DFT results

r²SCAN gives the RhSn$_4$(01$\bar{1}$2) surface (P3$_1$21) a surface energy per unit area of 0.71 J m⁻².
r²SCAN predicts that LaRuGaGe$_2$ (Imm2) has a V/N of 20.1 A^3/atom.
VASP (PBEsol with hybrid band edges) predicts that ZnSe, doped with 10^17 cm⁻³ Ag, grown at 800 °C with anion share 0 (remark: in holes, at the solubility limit) has a common logarithm of the doping limit per cubic centimetre of 12.34.
GGA-PBE gives the KPtSb(11$\bar{2}$0) surface (P6$_3$/mmc) (remark: perhaps lowered by a distortion) a surface energy per unit area of 0.36 J m⁻².